DFT results

## clean AlN(10-10) slab, C atom (in C3H8N; bonded to 3 H and N) of reacted Hf(NEtMe)4 (split into C9H24HfN3 (on Al and N) and C3H8N (on Al)), coverage 0.59 × 10¹⁴ cm⁻²
r2SCAN ΔSCF on r2SCAN+rVV10 geometries results
remark: not checked against measurements; other products may be lower
core-level C 1s binding-energy shift relative to C bonded to 3 H and N in gaseous Hf(NEtMe)4, a mean over 4 such atoms: -0.47 eV
initial-state effect on the C 1s CLBE shift, referenced to C bonded to 3 H and N in Hf(NEtMe)4 vapor, mean over 4 such atoms: 0.80 eV
ΔBE_final(C 1s) vs. gas-phase TEMAHf, C with 3 H and N neighbours, mean over 4 such atoms: -1.27 eV